## NASICON-type cesium zirconium phosphate
r2SCAN results
F_vib including zero-point energy at 50 K: 87 meV/atom
F_vib including zero-point energy at 100 K: 85 meV/atom
F_vib including zero-point energy at 200 K: 76 meV/atom
F_vib including zero-point energy at 298 K: 60 meV/atom
F_vib including zero-point energy at 600 K: -21 meV/atom
F_vib including zero-point energy at 1000 K: -181 meV/atom

## Mn(PO₄)F in No. 2
r2SCAN+U results
F_vib including zero-point energy at 50 K: 90 meV/atom
F_vib including zero-point energy at 100 K: 90 meV/atom
F_vib including zero-point energy at 200 K: 84 meV/atom
F_vib including zero-point energy at 298 K: 72 meV/atom
F_vib including zero-point energy at 600 K: 4 meV/atom
F_vib including zero-point energy at 1000 K: -137 meV/atom

## Cu2SO4 in C2/c
r2SCAN results
F_vib including zero-point energy at 50 K: 78 meV/atom
F_vib including zero-point energy at 100 K: 75 meV/atom
F_vib including zero-point energy at 200 K: 61 meV/atom
F_vib including zero-point energy at 298 K: 41 meV/atom
F_vib including zero-point energy at 600 K: -55 meV/atom
F_vib including zero-point energy at 1000 K: -236 meV/atom

## K3PS4 in Pnma
r2SCAN+rVV10 results
F_vib including zero-point energy at 50 K: 37 meV/atom
F_vib including zero-point energy at 100 K: 33 meV/atom
F_vib including zero-point energy at 200 K: 13 meV/atom
F_vib including zero-point energy at 298 K: -17 meV/atom
F_vib including zero-point energy at 600 K: -150 meV/atom
F_vib including zero-point energy at 1000 K: -385 meV/atom